Calculated properties

PBE+D3(BJ) run on ZrSe2 (P-3m1, trigonal) finished: bulk modulus = 36 GPa
PBEsol run on TlScS2 (P63/mmc, hexagonal) finished: bulk modulus = 57 GPa